DFT results

Task: estimate the DFT-r2SCAN result for Ti4GaAlN2 (P-6m2).
Answer: phonon resistivity ρ_ph perpendicular to c at T = 300 K 19.91 μΩ-cm, phonon contribution to the c-axis resistivity at 300 K 30.80 μΩ-cm, electron-phonon interaction constant lambda 0.305 and electron mean free path (EMFP) at 300 K 7.179 nm

Task: estimate the DFT-r2SCAN result for Ba2ScO3F (P4/nmm).
Answer: cell volume per atom 16.7 Å³ per atom

Q: What does DFT-PBEsol give for the beryllium copper scandium telluride Be2CuScTe4 (I-42m)?
A: The stiffness matrix element C13 is 48.09 GPa, the stiffness matrix element C33 is 91.05 GPa, the stiffness matrix element C44 is 16.33 GPa, the Poisson's ratio (Voigt–Reuss–Hill average) is 0.363, the polycrystalline longitudinal elastic wave velocity v_l is 3.841 km/s and the S-wave velocity of the polycrystalline material is 1.779 km/s.

Task: estimate the DFT-HSE06 result for ordered W0.5Mo0.5C (P-6).
Answer: E_f 0.11 eV atom⁻¹

Q: What does PET-OMat-S (machine-learned potential) give for SrAg3Ga (I4mm)?
A: The cell volume per atom is 23.4 Å³ per atom.

Q: What does DFT-r2SCAN give for the calcium magnesium tungsten oxide CaMg2WO6 (R3)?
A: The cell volume per atom is 11.5 Å³ per atom.

Q: What does r2SCAN+D3(BJ) give for AgInP2Se5S (P1)?
A: The E_f is -0.34 eV atom⁻¹.

Q: What does DFT-PBEsol give for Ti3W2Ru (P4/mmm)?
A: The density of states within about 0.2 eV of the Fermi energy is 1.074 states/eV per atom, the polycrystalline shear modulus in the Voigt-Reuss-Hill approximation is 73.71 GPa, the Young's modulus E in the Hill approximation is 198.4 GPa, the stiffness matrix element C11 is 309.0 GPa, the stiffness matrix element C12 is 179.8 GPa and the stiffness matrix element C13 is 161.8 GPa.

Q: What does HSE12 give for SrSnSe2 (R-3m)?
A: The computed bandgap is 1.82 eV.

Q: What does DFT-PBEsol give for the Hf-Pd compound HfPd3 (Pm-3m) (remark: without LO-TO splitting)?
A: The highest optical phonon frequency at Γ is 205 cm⁻¹.

Task: estimate the DFT-r2SCAN result for the Mg-Rh-Cu compound Mg4RhCu3 (P4/mmm).
Answer: cell volume per atom 15.0 Å³ per atom

Q: What does rVV10 give for ZrPt2S5Se (P3m1)?
A: The lowest ω_opt(Γ) (< 0 if imaginary) is 28.15 cm⁻¹.